Simulation summary

## LaCu2AlO4 in C2/m
GGA-PBEsol results
lattice constant a: 11.33 Å
lattice constant b: 3.286 Å
lattice constant c: 5.935 Å
density: 5.422 g/cm³
mean distance to the nearest neighbour: 1.892 Å
β of the conventional cell: 98.15 °

## trigonal HfZrTaO6 in P3m1, trigonal
GGA-PBE results
lattice constant a: 3.575 Å
lattice constant c: 8.821 Å
density: 9.298 g/cm³
mean distance to the nearest neighbour: 2.177 Å